Ba2Ag3Se2S2 [I4/mmm], (100) surface, 4.8 Å film by DFT (PBEsol) -> theoretical electronic band gap 0.00 eV